Simulation summary

## Ti4Re3Ni (Im-3m)
r²SCAN results
spin polarisation of the current, negative for the minority spin: 6 %
lowest plasma frequency of any direction: 5.01 eV
highest plasma frequency of any direction: 5.01 eV
resistivity times mean free path: 9.6 10⁻¹⁶ Ω m²
resistivity times mean free path, along the best axis: 9.6 10⁻¹⁶ Ω m²
resistivity times mean free path, along the worst axis: 9.6 10⁻¹⁶ Ω m²

## In3GaO6 (R-3)
r²SCAN results
density: 6.94 g/cm³
energy above competing phases: 20 meV/atom
cohesive energy: 4.60 eV/atom